Computed values

Q: What does HSE give for Li at an interstitial site (Li_i) in monoclinic hafnium(IV) oxide (remark: some electrons of Li_i(-1) may be the host's own)?
A: The metastable charge-state transition level (-/0) referenced to the VBM is 5.41 eV and the metastable charge-state transition level (-/0) under the CBM is 0.28 eV.